Compound, System, Functional, Remark, C_Q(⁶⁷Zn) [MHz], EFG asymmetry parameter η
amorphous InGaZnO4 (cooled at 3 K/ps), "Zn atom (neighbours O at 1.92, 1.93, 2.06 and 2.18 Å; nearest metal Zn at 2.86 Å; 2.28 Å from the defect) at an O vacancy (charge +2; the missing O was bonded to 1 In, 1 Ga and 2 Zn; nearest metals Zn at 2.1 Å, In at 2.2 Å, Zn at 2.3 Å, Ga at 2.6 Å and Ga at 3.6 Å)", r2SCAN meta-GGA, "such values missed their lab check; a learned potential made the glass; includes a lasting rearrangement of the glass; the sign means little, as η is near 1", -19.8, 0.91